Calculated properties

[PET-OMat-S (machine-learned potential)] SrZrAl8 (C2/m): formation energy = -0.14 eV/atom
[PBE] WTaO4 (P-6m2) (remark: doubtful: it includes the strain energy of another functional's geometry): formation energy = -2.06 eV/atom